First-principles data

Calculations on Na4BN2Cl [P4/mmm] (on the lattice of Cu4BN2Cl) with HSEsol yield a theoretical VBM–CBM gap of 1.31 eV.